First-principles data

Q: What does r2SCAN give for MnPd₃Al₄ (P4/mmm, tetragonal) (remark: doubtful)?
A: The volume per atom is 14.2 Å3/atom.

Q: What does MS-B86bl give for Sc₄InGaN₂ (P6̄m2, hexagonal)?
A: The density of electronic states g(E) within roughly 0.4 eV on either side of the Fermi level is 0.480 states/eV per atom.